Computed values

Crystal, Space group, System, Theory, Remark, Result
"Cl⁻ formation from gaseous SiOCl(OH) by electron-induced ion-pair dissociation, leaving SiO(OH)⁺", -, -, B2GP-PLYP-D3(BJ)//ωB97X-D3(BJ), not checked against measurements, thermodynamic energy threshold E_thr at 0 K 10.00 eV
vacant Si site near the boundary between SiO2 and a Si(110) substrate, -, "depth 4.7 Å in Si (interface 1), site coordinated by 4 Si", TASK, one site in one model; the same calculation in HSE06 missed its lab check, defect level (0/-1) above EV of silicon 0.55 eV; defect level (-1/-2) above EV of silicon 0.77 eV
amorphous Ga-Zn oxide (Ga:Zn = 1:2), -, O vacancy holding one H (charge 0; with one electron trapped on metals), r2SCAN, not checked against measurements; a learned potential made the glass; such forms are almost never the stable ones; some sites may ionize in a larger cell, "rms width of the whole ESR spectrum from In, Ga and H hyperfine splittings (mean of 10 sites) 66.7 mT; rms width of the whole ESR spectrum from In, Ga and H hyperfine splittings (smallest of 10 sites) 1.7 mT; σ of the entire EPR pattern (In, Ga and H hfs), max of 10 sites 125.5 mT; 1σ spread of ΔB_rms for the full ESR pattern from In, Ga and H hyperfine splittings (10 sites) 42.2 mT"
wurtzite gallium nitride, -, "B_i defect, growth conditions chosen to minimise the dopant's formation energy, B chemical potential -1.45 eV referenced to the element", r2SCAN with HSE06 band edges, a lower state may be missing; an unsure finite-size correction; not checked against measurements, formation energy E_f of the defect with charge +3 for a Fermi level at the top of the valence band -0.10 eV; ΔHf (EF = E_VBM + Eg/2) 4.72 eV
non-crystalline In–Ga–Zn oxide with [In]:[Ga]:[Zn] = 2:1:2, -, "O atom (bonded to 1 In, 1 Ga and 1 Zn; 2.68 Å from the defect) at an O vacancy holding one H (charge +1; as H on metal; the missing O was bonded to 3 In and 1 Zn; nearest metals Zn at 1.8 Å, In at 2.2 Å, In at 2.4 Å, In at 2.6 Å and In at 3.2 Å)", r2SCAN, "not checked against measurements; a learned potential made the glass; without the cell's charged background, about 0.2 eV higher per unit of positive charge; with the core hole its sign may differ", "initial-state chemical shift of the O 1s binding energy from its mean in the defect-free film -0.26 eV; O 1s BE shift (initial state only, same atom, defective minus pristine) -0.04 eV"
amorphous ZrO2, -, "one Kr atom, at one cell's lowest site, centred 1.62 Å from the nearest atom of the undisturbed glass, closest contact Kr to O 2.70 Å", rev-vdW-DF2 on r2SCAN+rVV10 geometries, not checked against measurements; a learned potential made the glass; bonds of the glass change, "E_sol (vs. free gas, < 0 if bound) 2.51 eV"
Cl on O's site in a stack of monoclinic HfO2(010) between Mo(110) electrodes with 5.6 more O per nm², -, "10.1 Å from the electrode's outer plane at interface 1, in the monoclinic HfO2, at a site bonded to 3 Hf, 9.4×10¹³ per cm²", r2SCAN, one site in one model; not checked against measurements, "defect formation energy at the electrode Fermi level, referenced to Cl2 and O2 molecules 5.10 eV"
gas-phase dissociation CuMe → Cu + CH3, -, -, r2SCAN-D4//ωB97X-D3(BJ), not checked against measurements, bond dissociation energy D_0 2.42 eV
non-crystalline In–Ga–Zn oxide with [In]:[Ga]:[Zn] = 1:4:1, -, "O atom (neighbours Ga at 1.80 Å (which has 4 O), Ga at 1.92 Å (6 O), Ga at 1.93 Å (5 O)), pristine structure from quench run 2", r2SCAN ΔSCF, not checked against measurements; a learned potential made the glass, "O 1s chemical shift in binding energy, referenced to the average of all O sites in the defect-free film -0.40 eV"
reaction Ti(CH2)(CH3)Cp2* → Ti(CH3)Cp2* + CH2* on Si-terminated C54-TiSi2(111), -, -, optB88-vdW//rev-vdW-DF2, the same calculation in rev-vdW-DF2 missed its lab check, activation energy from the adsorbed reactant 0.66 eV
CrB-type niobium monoboride, "Cmcm, orthorhombic", "no grain boundaries, completely diffuse surface scattering, orientation average", PBEsol + a Boltzmann size-effect model, not checked against measurements; its bulk resistivity comes from a calculation that missed its lab check, "ρ(295 K) of a square wire, w = h = 5 nm 37.4 μΩ cm; ρ(295 K) of a square wire, w = h = 10 nm 23.3 μΩ cm; ρ(295 K) of a square wire, w = h = 20 nm 16.0 μΩ cm; ρ(295 K) of a square wire, w = h = 50 nm 11.6 μΩ cm"
SiMe3(NMe2) adsorbed on α-cristobalite SiO2(101) with 2.4 OSiMe3 and 2.4 OH per nm², -, "adsorbed without dissociation, 0.61/nm²", r2SCAN+rVV10, one of several forms of this termination, "distortion energy of the surface on adsorption 0.48 eV; energy cost of distorting the adsorbate from its free geometry to its adsorbed geometry 0.12 eV; interaction energy (E_int) of the distorted fragments, adsorbate and surface -1.19 eV; dispersion component of the adsorption energy from the nonlocal correlation functional -0.64 eV"